Calculated properties

Crystal, System, Method, Remark, "log10 θ_eq of the intact molecule at 250 °C, neglecting reactions"
amorphous Si₃N₄ with surface densities of 4.3 NH₂ and 4.3 NH per nm², "bis(ethylbenzene)molybdenum adsorbed on a full inhibitor layer of acetylacetone (enol) (bound by Hacac + NH2* → C5H7O2* + NH3; 3.4 per nm²), 1.16 nm² cell, gas at 10 Pa", transition-state theory on optB88-vdW//r2SCAN+rVV10, not checked against measurements; one patch of a glass that a learned potential made; the slab has a lower form; with estimated vibrations, -4.7
OH-terminated amorphous HfO₂ (6.7 OH nm⁻²), "(cyclopentadienyl)tris(dimethylamido)hafnium adsorbed on a full inhibitor layer of ethanol (bound by EtOH + OH* → C2H5O* + H2O; 5.9 per nm²), less one molecule per cell,, 1.19 nm² cell, gas at 10 Pa", transition-state theory on optB88-vdW//r2SCAN+rVV10, not checked against measurements; one patch of a glass that a learned potential made; with estimated vibrations, -4.6